{"formula": "Ga₂B₂P₃Sb", "sg": "R3m, rhombohedral", "xc": "PET-MAD-S 1.6 (machine-learned potential)", "enthalpy of formation [eV per atom]": -0.2}
{"formula": "TaCu₂", "sg": "Fmmm, orthorhombic", "xc": "r2SCAN", "enthalpy of formation [eV per atom]": 0.1}
{"formula": "Ba₂ScBiZr₂O₉", "sg": "Cmmm, orthorhombic", "xc": "LDA", "remark": "doubtful: it includes the strain energy of another functional's geometry", "enthalpy of formation [eV per atom]": -3.2}
{"formula": "Na₆PO₅Br", "sg": "F4̄3m, cubic", "xc": "r2SCAN", "enthalpy of formation [eV per atom]": -2.1}
{"formula": "Sc₂Hf₂Pd₉Pt₃", "sg": "Cm, monoclinic", "xc": "r2SCAN-L", "remark": "doubtful: it includes the strain energy of another functional's geometry", "enthalpy of formation [eV per atom]": -0.9}
{"formula": "HfIrFeB₂", "sg": "I4̄m2, tetragonal", "xc": "PBEsol", "enthalpy of formation [eV per atom]": -0.7}
{"formula": "Cs₅AuCl₄", "sg": "C2/m, monoclinic", "xc": "PBEsol", "enthalpy of formation [eV per atom]": -1.6}
{"formula": "In₄GaN₅", "sg": "I4̄, tetragonal", "xc": "WC", "remark": "doubtful: it includes the strain energy of another functional's geometry", "enthalpy of formation [eV per atom]": -0.1}
{"formula": "Sn₉Si₂C", "sg": "P3m1, trigonal", "xc": "MS-PBEl", "enthalpy of formation [eV per atom]": 0.4}
{"formula": "CsSnI₃", "sg": "Cmcm, orthorhombic", "xc": "r2SCAN", "enthalpy of formation [eV per atom]": -1.2}
{"formula": "Hf₃Si₅C₈", "sg": "P3m1, trigonal", "xc": "r2SCAN", "remark": "doubtful", "enthalpy of formation [eV per atom]": -0.2}
{"formula": "K4LiCuAsP", "sg": "Cm", "xc": "HSE06", "enthalpy of formation [eV per atom]": -0.5}